Calculated properties

formula, space group, case, theory, remark, top zone-centre optical mode [cm^-1]
ordered YSc0.5In0.5N2, Pmmm, -, MACE-MPA-0 (machine-learned potential), without LO-TO splitting, 565
HfMoS3Te, P3m1, P = 1 GPa, r2SCAN+D3(BJ), without LO-TO splitting, 439